Simulation summary

InGa3Se4 (P3m1) was studied in PBE+D3(BJ), where its average volume per atom equals 25.6 Å³ per atom.
Within MACE-MPA-0 (machine-learned potential), NaSn3 (Pm-3m) (+2.4% uniaxial strain along [001]) is found to have an average volume per atom of 26.7 Å³ per atom.